crystal; space group; method; remark; highest phonon wavenumber at q = 0 (without LO–TO splitting) [cm-1]
Ca-Ru-Al compound CaRuAl2; P4/mmm; HSE12+SOC; without LO-TO splitting; 408